| Crystal | Space group | Theory | Remark | Mixing energy relative to SrCd and SrHg in the Pm3̄m structure [meV/atom] |
|---|---|---|---|---|
| ordered SrCd₀.₅Hg₀.₅ | Fm3̄m | WC | doubtful: it includes the strain energy of another functional's geometry | 3.880 |